{"formula": "wurtzite OZn", "case": "N_O-N_O pair, charge +1, spin 1/2, about C1 symmetry, nucleus: Zn with 2 O at 1.98 to 2.00 Å, 1 N at 2.10 Å and 1 Zn at 2.57 Å, 2.81 Å from the atom with the most spin", "xc": "HSE06", "remark": "this charge is never the stable one; the isotropic part lacks core polarization", "smallest-magnitude principal value of the ⁶⁷Zn hyperfine tensor [MHz]": 6.10, "middle ⁶⁷Zn A-tensor principal value (ordered by magnitude) [MHz]": 6.32, "zinc-67 hyperfine interaction along the principal axis of strongest coupling [MHz]": 20.3}
{"formula": "InGaZnO4", "sg": "P2/m", "case": "Au on Ga's site, Ga and Zn ordered in rows, charge +1, spin 1/2, about Cs symmetry, nucleus: Zn with 4 O at 1.95 to 2.00 Å, 2.0 Å from the atom with the most spin, mean of 2 alike", "xc": "HSE06", "remark": "the isotropic part lacks core polarization", "smallest-magnitude principal value of the ⁶⁷Zn hyperfine tensor [MHz]": -7.23, "middle ⁶⁷Zn A-tensor principal value (ordered by magnitude) [MHz]": -12.1, "zinc-67 hyperfine interaction along the principal axis of strongest coupling [MHz]": -13.9}